Simulation summary

We ran r2SCAN+rVV10 on KCuS [Cmcm] and found that its computed band gap is 2.03 eV.

When BiMg2O2(AsO4) [Cmcm] is calculated with DFT (r2SCAN), the volume is 13.1 Å³/atom.

In the lab, ZnSe (P63mc) shows a band gap of 2.8 eV (wurtzite, 300 K, direct). When wurtzite zinc selenide [P6_3mc] is calculated with r2SCANh, the computed band gap is 2.52 eV.

We ran HSE06+D3 on AgInGeSe4 [I-4] and found that its computed least direct gap is 1.93 eV, its density is 5.80 g/cm³ and its energy above competing phases is -21 meV/atom.

In the lab, Tl2HfCl6 (Fm-3m) shows a density of 5.25 g/cm³. When cubic thallium hafnium chloride is calculated with DFT (PBE), the density is 4.89 g/cm³, the energy above competing phases is -60 meV/atom and the cohesive energy is 3.68 eV/atom.

When RaIn2Te4 [I422] is calculated with r2SCAN+rVV10, the volume is 38.9 Å³/atom.

When CuNiF6 [P-1] (element: Li) is calculated with DFT (r2SCAN), the mean voltage of filling it with Li is 5.69 V and the capacity on filling it with Li is 110 mAh/g.

We ran DFT (r2SCAN) on Be5Ga2Te8 [I-4m2] and found that its magnetic moment is 0.00 μB/atom.

We ran DFT (r2SCAN) on FeAuI4 [I-4] and found that its volume is 39.0 Å³/atom.

We ran r2SCAN+rVV10 on TlPaS3 [Fd-3m] and found that its density is 5.72 g/cm³, its energy above competing phases is 97 meV/atom and its cohesive energy is 4.98 eV/atom.

When Mn4Cu2CdP4 [Pmm2] is calculated with DFT (r2SCAN), the formation energy is -0.34 eV/atom.

We ran r2SCAN+rVV10 on NiNbSe2 [Pmna] and found that its density is 6.64 g/cm³, its cohesive energy is 4.99 eV/atom and its states at Fermi level is 0.263 per eV per atom.

When ThHfTi2O8 [I-4] is calculated with DD-r2SCANH with spin-orbit coupling, the excess of the least direct gap over the band gap by DD-r2SCANH is 0.21 eV.

We ran r2SCAN+U on V3NF3 [P-4m2] and found that its computed band gap is 0.74 eV.

When K3TaS4 [I-43m] is calculated with G0W0 with the Bethe-Salpeter equation (from r2SCAN), the computed optical gap by G0W0 and the Bethe-Salpeter equation is 3.46 eV, the energy of the lowest direct exciton by G0W0 and the Bethe-Salpeter equation is 3.46 eV and the computed binding energy of the exciton that the optical gap counts is 0.97 eV.

We ran DFT (r2SCAN) on Gd4Ni3Ru3Ga2 [R-3m] (remark: the magnetic order is undecided) and found that its largest atomic moment is 7.20 μB, its magnetisation is 1.52 T and its size of the spin polarisation at Fermi level is 2 %.